HSE06 on r2SCAN geometries gives a Zn atom (neighbours O at 1.84, 1.86 and 1.87 Å; nearest metal Ga at 3.04 Å; 2.29 Å from the defect) at an O vacancy (charge +2; the missing O was bonded to 1 In and 3 Zn; nearest metals In at 2.2 Å, Zn at 2.3 Å, Zn at 2.4 Å, Zn at 2.5 Å and Ga at 3.6 Å) in amorphous InGaZnO4 with a low mass density of 5.24 g cm⁻³ (remark: such values missed their lab check; a learned potential made the glass; includes a lasting rearrangement of the glass) a C_Q(⁶⁷Zn) of 58.3 MHz and an asymmetry parameter of the nuclear quadrupole interaction of 0.12.